Calculated properties

| compound | space group | system | method | maximum PM-phase persistent d-shell moment [μB] | largest instantaneous d-shell moment m_inst [μB] |
|---|---|---|---|---|---|
| Hf3Zr2Ti2N7 | C2/m | Fe at the Ti position (FeTi), 25% Fe | PBEsol+DMFT | 2.731 | 2.851 |